First-principles data

Experiment gives CdCu2GeS4 (Pmn21) a density of 4.595 g/cm³ (wurtz-stannite, 300 K, X-ray). We ran DFT-r2SCAN on wurtzstannite CdCu2GeS4 and found that its density is 4.62 g/cm³, its energy above competing phases is -4 meV/atom and its cohesive energy is 3.59 eV/atom.
When TaLiO3 in Pnna is calculated with DFT-r2SCAN (remark: with a line 97% as strong at 228 cm⁻¹), the strongest Raman line between 120 and 400 cm⁻¹ is 162 cm⁻¹.
When Li2MgH4 in Cmmm (temperature: 600, bands: hse06, doping: 21) is calculated with Boltzmann transport at a constant relaxation time (r2SCAN's bands fitted to HSE06's, with spin-orbit coupling), the Seebeck coefficient with 10²¹ electrons per cm³ at 600 K from the bands alone is -80 μV/K, the conductivity mass with 10²¹ electrons per cm³ at 600 K is 0.72 mₑ, the complexity factor with 10²¹ electrons per cm³ at 600 K is 2.7, the peak power factor with electrons at 600 K for 10 fs is 23.7 μW/(cm K²), the peak power factor with electrons at 600 K for 10 fs along the best axis is 27.6 μW/(cm K²) and the ratio of the best axis's peak power factor with electrons at 600 K to the worst axis's at that doping is 1.5.
We ran r2SCAN, of the electrons alone, at long wavelengths on TiMg2SiO6 in R3 and found that its refractive index is 1.947 and its birefringence is 0.170.
We ran r2SCAN+rVV10 on CdGeP2S6 in Pc and found that its magnetic moment is 0.00 μB per atom.
We ran r2SCAN+rVV10 on In3Li in Pm-3m and found that its density is 6.49 g/cm³, its energy above competing phases is 11 meV/atom, its cohesive energy is 2.58 eV/atom and its states at Fermi level is 0.36 per eV per atom.
We ran r2SCAN, for the best-conducting or the mean polarisation on Ga4Pt4Mg in R-3m and found that its energy of the lowest plasmon for the best-conducting or the mean polarisation is 15.78 eV.
When Al4PtIr2Rh in P4/mmm is calculated with DFT-r2SCAN, the formation energy is -1.04 eV per atom.